Simulation summary

With r²SCAN, we obtain for an ordered alloy with Te on 1 of 8 N sites in AlN (P63mc) (wurtzite structure, neutral Al8N7Te cell of symmetry P3m1, in tension along [0001], other stresses relaxed) (remark: the structure may change to another form before the highest stress) a transverse strain along [2$\bar{1}$$\bar{1}$0] at 19.6% tensile strain of -1.6 %, a transverse strain along [2$\bar{1}$$\bar{1}$0] at 20% tensile strain of -1.6 %, a transverse strain along [2$\bar{1}$$\bar{1}$0] at 20.6% tensile strain of -1.6 %, a transverse strain along [2$\bar{1}$$\bar{1}$0] at 21.2% tensile strain of -1.6 % and a transverse strain along [2$\bar{1}$$\bar{1}$0] at 22.5% tensile strain of -1.6 %.
With r²SCAN, we obtain for an ordered alloy with Cr on 1 of 16 Mo sites in Mo (Im-3m) (neutral Mo15Cr cell of symmetry Pm-3m, in tension along [100], other stresses relaxed) (remark: run without spin, though a magnetic state lies lower at the highest stress) a transverse strain along [010] at 12.5% tensile strain of -3.3 %, a transverse strain along [010] at 13.8% tensile strain of -3.8 % and a transverse strain along [010] at 15% tensile strain of -4.3 %.
With r²SCAN, we obtain for titanium oxide (TiO$_{2}$) (I4$_{1}$/amd) (anatase structure, in tension along [110], other stresses relaxed) (remark: past the first instability in r2SCAN) a strain perpendicular to both the pulling direction and [001] at 7.5% axial extension of -2.9 %, a strain perpendicular to both the pulling direction and [001] at 10% axial extension of -3.8 %, a strain perpendicular to both the pulling direction and [001] at 12.5% axial extension of -4.6 %, a strain perpendicular to both the pulling direction and [001] at 15% axial extension of -5.3 %, a strain perpendicular to both the pulling direction and [001] at 17.5% axial extension of -5.9 % and a strain perpendicular to both the pulling direction and [001] at 20% axial extension of -6.5 %.
With r²SCAN, we obtain for an ordered alloy with Ag on 1 of 16 Ru sites in Ru (P63/mmc) (neutral Ru15Ag cell of symmetry P-6m2, in tension along [0001], other stresses relaxed) (remark: run without spin, though a magnetic state lies lower at the highest stress) a transverse strain along [2$\bar{1}$$\bar{1}$0] at 12.5% tensile strain of -2.4 %, a transverse strain along [2$\bar{1}$$\bar{1}$0] at 15% tensile strain of -2.8 %, a transverse strain along [2$\bar{1}$$\bar{1}$0] at 17.5% tensile strain of -3.2 % and a transverse strain along [2$\bar{1}$$\bar{1}$0] at 20% tensile strain of -3.6 %.
With r²SCAN, we obtain for CeO2 (Fm-3m) (fluorite-type structure, in tension along [100], other stresses relaxed) (remark: run without spin, though a magnetic state lies lower at the highest stress; past the first instability in r2SCAN) a transverse strain along [010] at 52.5% tensile strain of -2.2 %, a transverse strain along [010] at 55% tensile strain of -2.1 % and a transverse strain along [010] at 57.5% tensile strain of -2.0 %.
Calculations on ZnO (P63mc) (wurtzite structure, under a constant hydrostatic tension of 2 GPa, in tension along [0001], other stresses relaxed, stress and strain counted from the hydrostatic state) with r²SCAN yield a strain perpendicular to both the pulling direction and [2$\bar{1}$$\bar{1}$0] at 15% axial extension of -3.2 %, a strain perpendicular to both the pulling direction and [2$\bar{1}$$\bar{1}$0] at 15.6% axial extension of -3.1 %, a strain perpendicular to both the pulling direction and [2$\bar{1}$$\bar{1}$0] at 16.2% axial extension of -3.0 % and a strain perpendicular to both the pulling direction and [2$\bar{1}$$\bar{1}$0] at 17.5% axial extension of -0.6 %.
Calculations on BAs (F-43m) (under a constant hydrostatic pressure of 8 GPa, in tension along [100], other stresses relaxed, stress and strain counted from the hydrostatic state) with r²SCAN yield a transverse strain along [010] at 30% tensile strain of -2.6 %, a transverse strain along [010] at 32.5% tensile strain of -3.0 %, a transverse strain along [010] at 35% tensile strain of -3.5 % and a transverse strain along [010] at 37.5% tensile strain of -4.4 %.